Calculated properties

Compound; System; Method; Remark; Result
tetragonal SrTiO3(001) (TiO2 termination), clean at the outset, carrying 14.9 adsorbed HF per nm²; 1.21 nm² supercell; r2SCAN+rVV10; "a rebuilt layer, which a real surface needn't reach; from a provisional projection"; "mean ICOHP of the intact Sr–O back bonds before modification, for surface Sr bonded to 1 F of the added atoms -0.58 eV; avg. ICOHP (Sr–O back bonds, intact), after modification, surface Sr bound to 1 added F -0.44 eV"
a rearranged form of bare monoclinic ZrO2(001), after replacing 2.8 O per nm² by 2 F each; 1.07 nm² cell; r2SCAN+rVV10; from a provisional projection; "mean ICOHP of the intact Zr–O back bonds before modification, for surface Zr bonded to 2 F of the added atoms -4.62 eV; avg. ICOHP (Zr–O back bonds, intact), after modification, surface Zr bound to 2 added F -4.74 eV"